First-principles data

## Sc3Si5 in No. 1, V_Si⁰ center (8-fold site), 32-atom cell
DFT-r2SCAN results
max. displacement of host atoms: 0.157 Å

## In2AlP3 in C222, neutral Al interstitial, 24-atom cell
DFT-r2SCAN results
max. displacement of host atoms: 0.111 Å

## argyrodite Li6PO5Cl, Cl_i⁰ center, 52-atom cell
DFT-r2SCAN results
max. displacement of host atoms: 0.268 Å

## Sc3O in No. 193, Sc_i⁰ center, 24-atom cell
DFT-r2SCAN results
remark: doubtful: the result may have an error that comes from the set-up or the analysis
max. displacement of host atoms: 1.837 Å

## trigonal potassium hexahydridosilicate, V_Si⁰ center, 54-atom cell
DFT-r2SCAN results
max. displacement of host atoms: 2.483 Å

## PbFCl-type cerium(III) oxychloride in No. 129, Li_i⁰ center, 24-atom cell
DFT-PBEsol results
max. displacement of host atoms: 0.047 Å

## Zn5S4Te in No. 82, H_i⁰ center, 30-atom cell
DFT-r2SCAN results
max. displacement of host atoms: 0.186 Å

## NiRh3Ca2 in No. 166, C_i⁰ center, 24-atom cell
DFT-r2SCAN results
max. displacement of host atoms: 0.311 Å

## YPdGa2Al4 in P4/mmm, neutral Ga interstitial, 32-atom cell
DFT-r2SCAN results
max. displacement of host atoms: 0.109 Å

## WZrGe in No. 62, He_i⁰ center, 24-atom cell
DFT-r2SCAN results
max. displacement of host atoms: 0.177 Å

## Sn6Ge9Si in No. 8, V_Ge⁰ center (site 9 of 9), 32-atom cell
DFT-r2SCAN results
max. displacement of host atoms: 2.085 Å

## TiNi2Si2 in I4/mmm, neutral C interstitial, 25-atom cell
DFT-r2SCAN results
max. displacement of host atoms: 0.209 Å

## Al8NiY2 in No. 123, Al_i⁰ center, 33-atom cell
DFT-r2SCAN results
max. displacement of host atoms: 1.258 Å

## Cu3Fe4TmO12 in No. 204, H_i⁰ center, 40-atom cell
DFT-PBEsol results
max. displacement of host atoms: 0.159 Å

## GaInBP3 in No. 44, In_i⁰ center, 30-atom cell
DFT-r2SCAN results
max. displacement of host atoms: 2.484 Å

## Ge3Si7C2 in No. 156, O_i⁰ center, 36-atom cell
DFT-r2SCAN results
remark: doubtful: the cells may differ in a second way, such as a distortion that only some of them made, so their differences needn't come from the stated change
max. displacement of host atoms: 1.315 Å

## GeSi13 in No. 8, Ge_i⁰ center, 28-atom cell
DFT-PBEsol results
max. displacement of host atoms: 0.189 Å

## Au4Pd4Ba3 in No. 121, N_i⁰ center, 33-atom cell
DFT-PBEsol results
max. displacement of host atoms: 0.360 Å

## Rb3PoH in R-3m, neutral O interstitial, 35-atom cell
DFT-r2SCAN results
max. displacement of host atoms: 0.229 Å

## CuMgCa in No. 129, C_i⁰ center, 48-atom cell
DFT-r2SCAN results
max. displacement of host atoms: 0.151 Å

## W2SeTe3 in No. 164, Te_i⁰ center, 48-atom cell
r2SCAN+rVV10 results
remark: doubtful: a label or description may not fit the structure that was computed
max. displacement of host atoms: 1.736 Å

## PtCoF6 in No. 163, Co_i⁰ center, 48-atom cell
DFT-r2SCAN results
max. displacement of host atoms: 0.170 Å

## V5O12 in No. 1, Li_i⁰ center, 34-atom cell
DFT-HSE06 results
max. displacement of host atoms: 0.174 Å

## TiCa6O8 in No. 225, O_i⁰ center, 30-atom cell
DFT-PBEsol results
max. displacement of host atoms: 1.298 Å